- am-InGaZnO4, O atom (bonded to 1 In, 1 Ga and 1 Zn; 3.10 Å from the defect) at an O vacancy (charge 0; the missing O was bonded to 2 Ga and 1 Zn; nearest metals Ga at 1.3 Å, Zn at 1.9 Å, Ga at 2.5 Å, Ga at 3.1 Å and Zn at 3.4 Å): HSE06 on r²SCAN geometries (remark: such values missed their lab check; a learned potential made the glass) quadrupole coupling C_Q of ¹⁷O 4.46 MHz